Simulation summary

We ran r2SCAN0+SOC on rhombohedral Al2In3Sb2As3 [R3m] and found that its calculated band gap is 0.85 eV.
When orthorhombic ZnCdMg2Se2S2 [Amm2] is calculated with GGA-PBEsol, the hole mass (harmonic mean over directions) is 0.432 m_e, the shear modulus (Hill average) is 18.67 GPa, the Young's modulus (Hill average) is 50.46 GPa, the highest zone-centre vibration of the computed cell is 347.2 cm⁻¹, the energy of mixing from Mg2CdZnSe4 and Mg2CdZnS4 in the Amm2 structure is 7.489 meV/atom and the Poisson's ratio (Hill average) is 0.351.